FeZn2Cu (space group P4/mmm) was studied in DFT (PBEsol), where its wavenumber of the lowest-lying optical phonon at the Brillouin zone centre (negative if imaginary) equals 122.5 1/cm. CaMgIn4O8 (space group Pm) was studied in DFT (PBEsol), where its isotropic shear modulus μ (Hill approximation) equals 32.76 GPa, its Hill Young's modulus EH equals 86.15 GPa, its largest normal-mode wavenumber at the simulation cell's Brillouin-zone center equals 647.9 1/cm, its νH equals 0.315, its polycrystalline P-wave velocity equals 4.654 km/s and its S-wave velocity of the polycrystalline material equals 2.418 km/s. Within r2SCAN meta-GGA, Mg2NbPd3 (space group P4/mmm) is found to have a cell volume per atom of 16 A^3/atom. TiTa3C2 (space group P3m1) was studied in HISS, where its cell volume per atom equals 13 A^3/atom. Within PBEsol+SOC, Fe3PdB2 (space group Fmm2) is found to have a D(E) averaged from about 0.2 eV below to about 0.2 eV above EF of 0.582 states/eV per atom, a maximum local spin moment of 2.299 Bohr magnetons and a largest absolute orbital contribution to an atom's magnetic moment of 0.043 Bohr magnetons. TaMnRu2 (space group P4/mmm) was studied in GAM, where its D(E) averaged from about 0.4 eV below to about 0.4 eV above EF equals 0.567 states/eV per atom, its electron spin polarization in an energy window around EF equals 62.15 % and its maximum local spin moment equals 3.704 Bohr magnetons. Within r2SCAN meta-GGA, Li2CaMgBr4Cl2 (space group P1) (under uniaxial strain of -2% in the [010] direction) is found to have a static dielectric constant κ of 8. Within BEEF-vdW, TiNb2Sn (space group P42/mmc) is found to have a cell volume per atom of 19 A^3/atom. Within DD-r²SCANH, Ga7NP6 (space group I-4m2) is found to have a theoretical band-gap energy of 1.7 eV. ordered Hf0.5Zr0.5S1.5Te0.5 (space group P3m1) was studied in rVV10, where its D(E) averaged from about 0.2 eV below to about 0.2 eV above EF equals 0.247 states/eV per atom. NiPtAu8 (space group P4/m) was studied in MACE-MPA-0 (machine-learned potential), where its cell volume per atom equals 17 A^3/atom. Within vdW-DF2, B2PN (space group I-42d) is found to have a cell volume per atom of 9 A^3/atom.